Calculated properties

## ordered Pb2Si0.5Ge2.5 (#44)
r2SCAN meta-GGA results
calculated density: 6.851 g cm⁻³
mean NN distance: 2.617 Å
a-axis lattice constant: 4.254 Å
b: 4.371 Å
lattice parameter c: 31.81 Å
average of the 4 shortest interatomic distances from the Pb site: 2.784 Å

## N2 Sc1 Y1 (#156), at the lattice parameters of ScInN2
DFT (PBE) results
calculated smallest direct gap: 2.868 eV

## O6 Si2 Zr1 (#21), P = 4.5 GPa
rigid-ion Morse (force field) results
mean atomic volume: 17.0 A^3/atom

## Bi1 Li2 Nb1 O6 (#148), -3% equibiaxial strain in (11-20)
PET-MAD-S 1.6 (machine-learned potential) results
mean atomic volume: 10.7 A^3/atom

## MoSeTe (P-6m2), +1% biaxial strain in the (0001) plane
DFT-LDA results
energy relative to the unstrained structure: 2.722 meV per atom
average in-plane stress (tensile positive): 1.927 GPa

## awaruite (Ni3Fe)
DFT (PBEsol) results
electronic DOS in a window of about ±0.2 eV centered on the Fermi energy: 0.757 states/eV per atom
average electron speed at the Fermi level: 2.875 10⁵ m/s
degree of spin polarisation around E_F: -58.88 %
highest spin moment of any atom: 2.828 μ_B
orientationally averaged unscreened plasma frequency: 5.910 eV
orientationally averaged ρλ figure of merit: 8.371 10⁻¹⁶ Ω m²
experiment: ordered moment = 2.97 μB (Cu3Au type, for Fe, ordered, neutron diffraction)

## calcite-type gallium borate (#167), +2% equibiaxial strain in (10-10)
r2SCAN meta-GGA results
energy relative to the unstrained structure: 8.106 meV per atom
average in-plane stress (tensile positive): 7.292 GPa

## Cd2I3Cl (R-3m), +1.6% biaxial strain in the (0001) plane, other dimensions held
PBE+D3(BJ) results
mean NN distance: 2.895 Å
shortest I nearest-neighbour distance: 2.985 Å
longest I bond length in the first coordination shell: 2.991 Å

## ordered In0.4Ga0.4Al0.2N (#44)
HSE06@PBE results
calculated band gap: 2.00 eV

## Ge3 Si2 Sn1 (#119), +1.5% equibiaxial strain in (001)
PBE0 results
calculated band gap: 1.23 eV

## Co2 Ni3 Pt3 (#47)
DFT (PBEsol) results
net spin moment: 0.90 μB/atom

## ordered LiCl0.75Br0.25 (#65), uniaxially strained by -3% along [100], zero transverse strain
vdW-DF2 results
energy relative to the unstrained structure: 3.567 meV per atom
stress along the uniaxial loading direction (positive for tension): -2.094 GPa